Calculated properties

Calculations on a Hf atom (bonded to 4 O, and to 2 O of the surface) of intact adsorbed Hf(OiPr)4 on monoclinic HfO2(-111) hydroxylated to 2.3 bridged and 2.3 terminal OH groups/nm² (coverage 0.57 × 10¹⁴ cm⁻²) with PBEsol ΔSCF on r2SCAN+rVV10 geometries (remark: not checked against measurements; less sure for a transition metal in a compound) yield a core-level Hf 4f7/2 binding-energy shift (relative to Hf bonded to 4 O in gaseous Hf(OiPr)4) of -0.16 eV.